First-principles data

| compound | case | method | remark | result |
|---|---|---|---|---|
| the reactant complex of the gas-phase reaction MoO2Br2 + Si(OCH3)(OSiH3)3 → MoO(OSi(OSiH3)3)(CH3O)Br2 | singlet; second reactant: a molecular model of a methoxy group; surface modeled: silica | r²SCAN-D4//ωB97X-D3(BJ) | not checked against measurements | enthalpy relative to the separated reactants at 298 K -39.9 kJ/mol |
| Cl-covered Si(001)-2×1, strained by +1.5% in its plane | reaction H2(g) + Cl* → H* + HCl(g) (exchange with a surface group; the two bonds swap partners) at a surface Si atom, 2.44 nm² cell | ωB97M-V//r²SCAN+rVV10 | not checked against measurements | E_ads before reaction (negative = bound) -0.04 eV; reaction energy from separated reactants to separated products 0.73 eV; energy of reaction from isolated reactants to adsorbed products, before any product desorbs 0.60 eV; desorption energy of the gaseous product 0.13 eV |